NiPd$_{2}$RuGe$_{2}$ (P$\bar{4}$m2), [001] axis strained uniaxially by +1.5%
functional: HSE06 hybrid DFT
calculated band gap: 0.0 eV

WMoS3Te (P3m1), on the lattice of WVS3Te
functional: PBEsol+SOC
calculated band gap: 0.0 eV